DFT results

[HSE06] RbIO₂F₂ in No. 29, (1 0 0) face, film thickness 12.7 Å: average nearest-neighbor distance = 2.033 angstrom, film thickness (nucleus to nucleus) = 11.94 angstrom, separation of the closest pair of atoms = 1.761 angstrom
[r2SCAN] Ni₃Ru₅ in No. 187, (112̄0) face, film thickness 4.0 Å: average nearest-neighbor distance = 2.388 angstrom, film thickness (nucleus to nucleus) = 2.455 angstrom, separation of the closest pair of atoms = 2.287 angstrom
[PBEsol] MoTa₄, (001) thin film, ~8 Å thick ({100} of the parent cubic lattice), outermost Ta replaced by Nb: average nearest-neighbor distance = 2.762 angstrom, height difference Δz between the highest and lowest atoms = 6.259 angstrom, nearest-neighbour separation between a substitutional atom and the host film = 2.756 angstrom
[r2SCAN] SnSi6C in Cm, (010) surface, 9.1 Å film: average nearest-neighbor distance = 2.125 angstrom, film thickness (nucleus to nucleus) = 8.230 angstrom, separation of the closest pair of atoms = 1.785 angstrom